Calculated properties

crystal & symmetry & functional & result \\
\hline
Ni6As & P63/m & PBE & enthalpy of formation -0.07 eV atom⁻¹ \\
LuOF & R-3m & HSE06 & computed minimum direct energy gap 6.51 eV \\